DFT results

Compound & Space group & Case & Theory & Remark & Result \\
\hline
gaseous SnCl3(O2CH) & - & name: trichloro(formato)tin & ωB97X-D3(BJ) & - & net atomic charge of tin in the Hirshfeld scheme 0.62 e; lowest net atomic charge on Cl from Hirshfeld population analysis -0.17 e; most positive Hirshfeld charge on a single Cl atom -0.15 e; Hirshfeld charge on the formato ligand -0.16 e \\
amorphous InGaZnO4 of low density (5.53 g/cm³) & - & In atom (bonded to 6 O; 3.78 Å from the defect) at an O vacancy holding two H (charge 0; as two H on metals; the missing O was bonded to 2 In and 2 Zn; nearest metals In at 2.0 Å, Zn at 2.2 Å, In at 2.3 Å, Zn at 2.5 Å and Zn at 3.5 Å) & DFT (r2SCAN) & such values missed their lab check, which had only other elements; a learned potential made the glass & C_Q(¹¹⁵In) 140 MHz; η (EFG) 0.40 \\
β-Si3N4 & P63/m & C on N's site next to interstitial O, charge +2, C1 symmetry, local vibrational mode: the highest of 2, shared by the defect's O and C & DFT (r2SCAN) & - & kinetic energy distribution (KED) fraction for the C atom in the defect 0.64; kinetic energy distribution (KED) fraction for the O atom in the defect 0.26; squared amplitude of the normalized mass-weighted eigenvector on a Si atom 1.85 Å from the defect C 0.02; tilt of the defect C atom's oscillation direction away from the c-axis 75 deg \\
O(2×1)/Mo(110) with threefold-hollow adsorption at θ_O = 0.5 & - & surface O atom (bonded to 3 Mo, and to Hf of the adsorbate; 0.1 Å above the adsorbate-free surface's top heavy atom; one of 2 alike) beside intact adsorbed HfBr4, coverage 0.89 per nm² & RPBE ΔSCF on r2SCAN+rVV10 geometries & its lab check passed, but had no case like this; partly dissociated, with a bond stretched by over 18% & O 1s core-level binding energy relative to E$_{F}$ (calibrated against one experimental peak) 531.00 eV \\
Ti5Si3 & P63/mcm & interstitial N & r2SCAN + defect scattering theory & not checked against measurements; only the initial slope, as a whole at.% may add far less; may not be converged with the cell's size & Δρ$_{0}$,avg/c in the dilute limit 17.4 μΩ cm per at.%; dρ_0,a/dc (c → 0) 21.6 μΩ cm per at.%; c-axis residual resistivity per atomic percent in the dilute limit 8.93 μΩ cm per at.% \\
diamond cubic Si & Fd-3m & Ag on Si's site next to interstitial H, charge +1, spin 1/2, about C1 symmetry, nucleus: Si with 4 Si at 2.35 to 2.36 Å, 3.74 Å from the atom with the most spin & PBEsol on HSE06 geometries & - & net spin within the atom's Voronoi cell 0.028 electrons \\
the gas-phase dissociation In(allyl)3 → In(allyl)2 + allyl & - & - & PBE0-D3(BJ)//ωB97X-D3(BJ) & not checked against measurements & bond dissociation energy (BDE) at 0 K 1.73 eV \\
a single Cu adatom on Cu(100) with Mo in a quarter of its top layer & - & - & DFT-PBEsol & the added element's arrangement is assumed & minimum adatom–Cu distance in the ground-state adsorption geometry 2.38 Å; height above the topmost atom of the clean surface at the most stable adsorption site 1.45 Å; Bader charge at the preferred adsorption site -0.09 e; absolute Hirshfeld spin moment of the adatom at its most stable site 0.06 Bohr magnetons \\
methylated amorphous SiO2 (a model of SiOCH), with 2.8 Si-CH3 and 1.4 OH per nm², carrying the product of C-H* + RuO4 → C-(RuO4·H)* & - & reaction RuO2(OH)(μ-O)* + H2 → RuHO2(μ-O)* + H2O, 1.45 nm² cell & r2SCAN+rVV10 & one patch of a glass that a learned potential made; the slab may have a lower form & d_Ru-H (new bond, product state) 1.58 Å \\
Cu_5/1T-PtSe$_{2}$ (monolayer) & - & lowest form found, unreacted with the surface & rev-vdW-DF2 & the same calculation in r2SCAN+rVV10 missed its lab check; rests on an intact structure that is metastable against reacting with the surface; the flat form isn't level & dissociation energy into adsorbed 3-atom and 2-atom clusters 1.48 eV \\
splitting of surface-bound PF into adsorbed fluorine and phosphorus atoms on Si-terminated tetragonal MoSi$_{2}$(112) & - & - & harmonic transition-state theory on rev-vdW-DF2 & this method missed its lab check on barriers; the surface itself rearranges & log10 of the reverse rate coefficient in s⁻¹ per surface site at 300 °C, for unit coverages of the reacting species -6.3 \\
aqueous conversion of Ge(OH)$_{4}$ and H$_{2}$O into the Ge(OH)$_{5}$⁻ anion and H⁺ & - & - & LC-ωPBE-D3(BJ)/SMD//B3LYP-D4 with no outer waters and a literature proton hydration energy & the same calculation in ωB97M-V/SMD missed its lab check; the method's mean absolute error on like measurements is 4.1 log units & acid dissociation constant (pKa) at 25 °C 13.8 \\
gaseous CoF4⁻ & - & quintet, anion of: cobalt tetrafluoride & ωB97X-D3(BJ) & - & distance from the cobalt centre to a ligand fluorine atom 1.804 Å; smallest angle between two Co–F bonds at the same Co atom 103 deg; maximum bond angle θ(F-Co-F) 114 deg \\
amorphous SiO$_{2}$ network averaging 1/6 OH group per Si atom (model stoichiometry Si$_{36}$O$_{75}$H$_{6}$) & - & one CO2 molecule, at one cell's lowest site, centred 3.02 Å from the nearest atom of the undisturbed glass, closest contact O to O 2.83 Å & r2SCAN on r2SCAN+rVV10 geometries & not checked against measurements; the glass is a bond-switching model & solution energy (relative to the free gas, negative if bound) -0.06 eV \\
gas-phase dissociative electron attachment e⁻ + Si(CH2SiMe3)Cl3 → Si(CH2SiMe3)Cl2 + Cl⁻ & - & - & PBE0-D3(BJ)//ωB97X-D3(BJ) & not checked against measurements & thermochemical threshold E$_{th}$(0 K) 1.14 eV \\
otherwise H-passivated Ge(110) surface & - & reaction SiH2Cl* + H* → SiH2* + HCl(g) (elimination from an adsorbed fragment; the group's Cl leaves with the other site's H) at two bonded surface atoms (Ge-SiH2Cl and Ge-H), 1.36 nm² cell & rev-vdW-DF2//r2SCAN+rVV10 & not checked against measurements; other bonds change too & activation energy of the reverse reaction starting from the adsorbed products 0.15 eV; energetic span δE, max(E$_{j}$ − E$_{i}$) with state j after state i, desorption included 1.97 eV \\
α-Al$_{2}$O$_{3}$ & - & As at the O position (As$_{O}$), charge 0, spin 1/2, about C2 symmetry, nucleus: Al with 6 O at 1.86 to 1.97 Å, 4.72 Å from the atom with the most spin, mean of 2 alike & r2SCAN on HSE06 geometries & the isotropic part lacks core polarization & ²⁷Al isotropic hyperfine coupling constant 14.4 MHz; axial hyperfine coupling constant b of ²⁷Al with A∥ = a + 2b 1.47 MHz \\
bare Ru(0001) slab & - & surface Ru atom (bonded to 9 Ru, and to C and Al of the adsorbate; 0.1 Å above the adsorbate-free surface's top heavy atom; one of 2 alike) beside the adsorbed product of the step AlMe3 → AlMe2* + Me*, coverage 0.99 per nm² & RPBE ΔSCF on r2SCAN+rVV10 geometries & its lab check passed, but had no case like this; the product may have lower forms & Ru 3d5/2 core-level binding energy relative to E$_{F}$ (calibrated against one experimental peak) 279.74 eV; ΔBE(Ru 3d5/2) vs. the substrate peak -0.25 eV \\
free-standing β-Ga$_{2}$O$_{3}$ (010) slab (C2/m phase) with 5 cation layers & - & indexed on a 12.2 × 3.0 × 5.8 Å cell, bare & r2SCAN+rVV10 & this method missed its lab check; it may have no barrier to the lower form; only metastable & Δd_1,2/d$_{bulk}$ (cation layers counted from the higher-vacuum-level face) 10.0 %; Δd_2,3/d$_{bulk}$ (cation layers counted from the higher-vacuum-level face) -8.3 %; Δd_3,4/d$_{bulk}$ (cation layers counted from the higher-vacuum-level face) 14.0 %; Δd_4,5/d$_{bulk}$ (cation layers counted from the higher-vacuum-level face) -28.1 % \\
isolated neutral K–Br diatomic system & - & lowest electronic state found, spin-unrestricted & scalar-relativistic r2SCAN & spin-contaminated, so the true ground state's may differ & excess of α over β electrons at an interatomic distance of 1.5 Å 0.00 \\
free-standing (112) slab of tetragonal (P42/nmc) Hf$_{0.5}$Zr$_{0.5}$O$_{2}$ with 8 cation layers & - & indexed on a 3.6 × 3.6 × 5.2 Å cell, Hf and Zr in alternate planes, with 5 H2O taken up on each face per 37 Å² cell & one-shot HSE06 on r2SCAN+rVV10 orbitals and geometries & not checked against measurements & energy of the parent bulk crystal relative to the bulk monoclinic (P21/c) phase 125.9 meV per cation \\
rutile TiO$_{2}$ & P4$_{2}$/mnm & H–H defect pair (H$_{i}$–H$_{i}$), charge +2, C1 symmetry, local vibrational mode: the 2nd highest of 4, mainly a stretch of O-H & DFT (r2SCAN) & the perfect host has unstable modes in r2SCAN & harmonic vibrational frequency 3491 cm⁻¹; ω$_{harm}$ (H → D at both defect H sites) 2540 cm⁻¹; ω$_{harm}$ (¹⁶O→¹⁸O, one O at 0.98 Å from defect H) 3480 cm⁻¹ \\
amorphous HfO2 with 6.7 OH per nm² & - & reaction O-H* + Hf(NEtMe)4 → O-Hf(NEtMe)3* + HNEtMe (Hf(NEtMe)4 = tetrakis(ethylmethylamido)hafnium) at a full inhibitor layer of bis(dimethylamino)dimethylsilane (bound by SiMe2(NMe2)2 + H* → SiC4H12N* + C2H7N; 1.7 per nm²), 1.19 nm² cell & r2SCAN+rVV10 & a surface atom is drawn up, over an unknown barrier; an unconfirmed saddle; one patch of a glass that a learned potential made & reacting H–N bond distance at the saddle point 1.49 Å; reacting Hf–O bond distance at the saddle point 2.26 Å; reacting O–H bond distance at the saddle point 1.11 Å; reacting Hf–N bond distance at the saddle point 2.24 Å \\
an adlayer of cod on Rh(211) & - & 1.78 nm² cell, cod: 1,5-cyclooctadiene & r2SCAN+rVV10//rev-vdW-DF2 & not checked against measurements; the slab's lower magnetic state isn't used & integral adsorption energy per adsorbate at 0.6 nm⁻² (negative if bound) -3.14 eV; integral adsorption energy per adsorbate at 1.1 nm⁻² (negative if bound) -3.12 eV; integral adsorption energy per adsorbate at 1.7 nm⁻² (negative if bound) -2.95 eV; integral adsorption energy per adsorbate at 2.2 nm⁻² (negative if bound) -2.83 eV; integral adsorption energy per adsorbate at 2.8 nm⁻² (negative if bound) -2.37 eV \\